Simulation summary

otherwise H-covered Si(111), reaction AsH3(g) → AsH2* + H* (dissociative adsorption) at two neighbouring top atoms (bare Si and bare Si), 1.15 nm² cell
functional: RPBE//r2SCAN+rVV10
remark: not checked against measurements
E_ads before reaction (negative = bound): -0.34 eV
E(product) − E(separated reactants): -2.26 eV